r²SCAN predicts that SrTiGeO₅ in C2/c, monoclinic has a G-modulus of 50 GPa and an elastic modulus of 132 GPa.

r²SCAN predicts that RbFe₄Ni₃As₂ in R3̄m, rhombohedral has a G-modulus of 38 GPa and an elastic modulus of 99 GPa.